Calculated properties

| Compound | Case | Theory | Ru-F distance (breaking bond) [Å] | Bond order (Mayer) of the Ru–F bond undergoing cleavage | Incipient Ru–Si bond distance [Å] | Ru–Si Mayer bond order (forming bond) | Incipient Si–F bond distance [Å] | Si–F Mayer bond order (forming bond) |
|---|---|---|---|---|---|---|---|---|
| the transition state of the gas-phase insertion RuOF4 + SiF2 → RuO(SiF3)F3 | singlet path | ωB97X-V | 1.89 | 0.71 | 2.85 | 0.45 | 2.57 | 0.08 |